Ta₂Si (I4/mcm), Pd_Si, 1 in 8 by optB88-vdW (remark: doubtful: it includes the strain energy of another functional's geometry) → substitutional energy 0.84 eV